First-principles data

DFT (LDA) predicts that cubic Ag2O [Pn-3m] (-0.8% biaxial strain in the (001) plane) has a lowest Γ-point phonon frequency excluding acoustic modes (imaginary reported as negative) of 30.93 cm-1.
MACE-MPA-0 (machine-learned potential) gives HfS4Sn [Imma, no. 74] a lowest Γ-point phonon frequency excluding acoustic modes (imaginary reported as negative) of 48.03 cm-1.
PET-OMat-S (machine-learned potential) predicts that a 2D sheet of As2S3Sb2SeTe2 has a lowest Γ-point phonon frequency excluding acoustic modes (imaginary reported as negative) of -46.55 cm-1.
PET-MAD-S 1.6 (machine-learned potential) gives Mg2HgSTe2 [P3m1] a lowest Γ-point phonon frequency excluding acoustic modes (imaginary reported as negative) of 26.70 cm-1.
MACE-MPA-0 (machine-learned potential) gives AlCo2Nb [P4/mmm, no. 123] a lowest Γ-point phonon frequency excluding acoustic modes (imaginary reported as negative) of 129.0 cm-1.
rev-vdW-DF2 gives boron nitride (BN) [Fmm2, no. 42] (biaxially strained by -0.75% in the (010) plane) a lowest Γ-point phonon frequency excluding acoustic modes (imaginary reported as negative) of 740.3 cm-1.
SevenNet-l3i5 (machine-learned potential) predicts that GeSi [R-3m, no. 166] has a lowest Γ-point phonon frequency excluding acoustic modes (imaginary reported as negative) of 104.2 cm-1.
PET-OMat-S (machine-learned potential) gives Nb2RuCu [P4mm] a lowest Γ-point phonon frequency excluding acoustic modes (imaginary reported as negative) of 134.5 cm-1.
PET-OMat-S (machine-learned potential) gives Cd5S5SeZn [P31m, no. 157] a lowest Γ-point phonon frequency excluding acoustic modes (imaginary reported as negative) of 44.68 cm-1.
DFT-r2SCAN gives H2KNaS2 [Pm, no. 6] (biaxially strained by -1% in the (001) plane) a lowest Γ-point phonon frequency excluding acoustic modes (imaginary reported as negative) of 58.29 cm-1, an orientationally averaged electronic relative permittivity ε_r,∞ of 2.904 and a long-wavelength index of refraction (isotropic average) of 1.704.
PBE+D3(BJ) gives paraguanajuatite (bismuth selenide) (+3% (0001) biaxial strain, out-of-plane dimension fixed) a lowest Γ-point phonon frequency excluding acoustic modes (imaginary reported as negative) of 39.65 cm-1.
DFT-PBE predicts that L12 Pt3Ni [Pm-3m] (remark: not the ground state) has a lowest Γ-point phonon frequency excluding acoustic modes (imaginary reported as negative) of 115.2 cm-1.
DFT (LDA) predicts that 2H-chromium diselenide (+2% (0001) biaxial strain, out-of-plane dimension fixed) has a lowest Γ-point phonon frequency excluding acoustic modes (imaginary reported as negative) of 24.01 cm-1.
PET-OMAD-S (machine-learned potential) predicts that CdHg3STe3 [Pmm2] has a lowest Γ-point phonon frequency excluding acoustic modes (imaginary reported as negative) of 17.67 cm-1.
SevenNet-0 (machine-learned potential) predicts that TiNbFe4 [F-43m] has a lowest Γ-point phonon frequency excluding acoustic modes (imaginary reported as negative) of 104.2 cm-1.
MACE-MPA-0 (machine-learned potential) predicts that C3NTi2W2 [Fmm2, no. 42] has a lowest Γ-point phonon frequency excluding acoustic modes (imaginary reported as negative) of 138.3 cm-1.